Q: What does r²SCAN+rVV10 give for a freestanding rutile-type GeO2 (P42/mnm) nanosheet with (110) faces and a thickness of 8 cation layers (clean slab) (remark: not checked against measurements)?
A: The ⟨d_bond⟩ in cation layer 1 from the surface (both faces averaged) is 1.871 Å, the ⟨d_bond⟩ in cation layer 2 from the surface (both faces averaged) is 1.887 Å, the ⟨d_bond⟩ in cation layer 3 from the surface (both faces averaged) is 1.887 Å and the ⟨d_bond⟩ in cation layer 4 from the surface (both faces averaged) is 1.887 Å.

Task: estimate the r²SCAN+rVV10 result for a freestanding ZrO2 membrane with (010) faces and 6 cation layers, derived from the polar oIII polymorph (Pca2_1) (P ∥ c, 2 HF(ads) per face, 27 Å² cell) (remark: not checked against measurements).
Answer: ⟨d_bond⟩ in cation layer 1 from the surface (both faces averaged) 2.120 Å, ⟨d_bond⟩ in cation layer 2 from the surface (both faces averaged) 2.150 Å and ⟨d_bond⟩ in cation layer 3 from the surface (both faces averaged) 2.150 Å